Calculated properties

Task: estimate the PET-OMat-S (machine-learned potential) result for InAlSe2 (R3m).
Answer: bulk elastic modulus 46 GPa

Task: estimate the PBEsol result for La3BiO3 (C2/m).
Answer: bulk elastic modulus 84 GPa